Simulation summary

Compound, Symmetry, System, Functional, Remark, Work function Φ [eV]
AuSc, -, "(110)-oriented slab, thickness ≈ 14 Å, Mn substituted for the outermost Sc", HSE06 hybrid DFT, -, 4.0
(001) tetragonal Ni4P2Sr surface, No. 136, 3.5 Å thick film, r²SCAN+rVV10, -, 3.1
Ag2NiGaF8, Cmmm, "(010) surface, 7.4 Å film", GGA-PBEsol, doubtful, 7.2
ZrMoS2Te2, Cm, "sheet, 2 layers", rVV10, doubtful, 5.8
Mg2Ru2P, P4/mbm, "(100) surface, 6.0 Å film", HSEsol, "doubtful: the k-mesh, or the interpolation on it, may be too coarse", 3.5
(100) tetragonal CaSi2Zn2 surface, No. 139, 6.3 Å thick film, HSE06 hybrid DFT, -, 4.1
(110) tetragonal AgAlCoTi surface, No. 99, 16.1 Å thick film, r2SCAN meta-GGA, -, 4.2
(001) cubic HgPd surface, No. 198, 10.4 Å thick film, HSE06 hybrid DFT, -, 4.5
(110) cubic InMgRhZr surface, No. 216, 7.0 Å thick film, vdW-DF-C09, -, 3.5
(11-20) trigonal CuIn2NiPd surface, No. 156, 8.6 Å thick film, GGA-PBEsol, -, 4.5
Pd5Ni, P4/mmm, "(110) surface, 3.8 Å film", BEEF-vdW, -, 5.3
(311) cubic Ir3V surface, No. 221, 6.9 Å thick film, HSE12s, -, 4.7